{"formula": "Al8C3Si3", "sg": "P1", "case": "neutral interstitial Si, cell size N_atoms = 28", "xc": "rev-vdW-DF2", "density of states within about 0.4 eV of the Fermi level [states/eV per atom]": 0.243}
{"formula": "Hf2NbZr3C3N3", "sg": "P31m", "xc": "r2SCAN", "density of states within about 0.4 eV of the Fermi level [states/eV per atom]": 0.287}
{"formula": "Ag3In2Sn", "sg": "P4/mmm", "xc": "LAK", "density of states within about 0.4 eV of the Fermi level [states/eV per atom]": 0.336}
{"formula": "Ca2N", "sg": "R-3m", "case": "C substituting for N, 25% C", "xc": "PBEsol", "density of states within about 0.4 eV of the Fermi level [states/eV per atom]": 0.400}
{"formula": "Ti2CN", "sg": "R-3m", "case": "O substituting for C, 14.3% O", "xc": "PBEsol", "density of states within about 0.4 eV of the Fermi level [states/eV per atom]": 0.323}
{"formula": "MoGeSi", "sg": "I4mm", "case": "Sb substituting for Ge, 1 of 9 replaced", "xc": "PBEsol", "density of states within about 0.4 eV of the Fermi level [states/eV per atom]": 0.202}
{"formula": "TaMoSe3Te", "sg": "P3m1", "case": "Nb substituting for Ta, 1 in 4", "xc": "PBE+D3(BJ)", "remark": "doubtful: the cells may differ in a second way, such as a distortion that only some of them made, so their differences needn't come from the stated change", "density of states within about 0.4 eV of the Fermi level [states/eV per atom]": 0.390}
{"formula": "LuOs3B2", "sg": "P6/mmm", "case": "Ru substituting for Os, 1 of 18 replaced", "xc": "PBEsol", "density of states within about 0.4 eV of the Fermi level [states/eV per atom]": 0.564}
{"formula": "Pt2Ni6GeSi3", "sg": "Pm", "case": "Ga substituting for Si (site 1 of 3), 1 of 6 replaced", "xc": "PBEsol", "density of states within about 0.4 eV of the Fermi level [states/eV per atom]": 0.376}
{"formula": "NbWS4", "case": "neutral Nb vacancy in a sheet, 36-atom cell", "xc": "LDA", "remark": "doubtful", "density of states within about 0.4 eV of the Fermi level [states/eV per atom]": 0.510}
{"formula": "PtAg", "sg": "P-6m2", "xc": "PBE", "remark": "doubtful", "density of states within about 0.4 eV of the Fermi level [states/eV per atom]": 0.482}
{"formula": "GaTa4Se8", "sg": "F-43m", "case": "neutral Ga-on-Se antisite (3-fold site), cell size N_atoms = 26", "xc": "PBEsol", "density of states within about 0.4 eV of the Fermi level [states/eV per atom]": 0.389}
{"formula": "CaF2-type nickel disilicide", "case": "Cu substituting for Ni, with 25% copper", "xc": "PBEsol", "density of states within about 0.4 eV of the Fermi level [states/eV per atom]": 0.323}
{"formula": "YHoN2", "sg": "P4/mmm", "xc": "PBEsol", "density of states within about 0.4 eV of the Fermi level [states/eV per atom]": 0.845, "spin polarisation near the Fermi level [%]": -94.61, "largest spin moment on one atom [μB]": 3.854, "energy of mixing from HoN and YN in the Fm-3m structure [meV/atom]": -2.456}
{"formula": "Ti2TaNi3Ge3", "sg": "Amm2", "xc": "PBE", "density of states within about 0.4 eV of the Fermi level [states/eV per atom]": 0.694}
{"formula": "CaF2-type platinum dialuminide", "case": "neutral vacancy on the Pt sublattice, cell size N_atoms = 48", "xc": "r2SCAN", "remark": "doubtful", "density of states within about 0.4 eV of the Fermi level [states/eV per atom]": 0.360}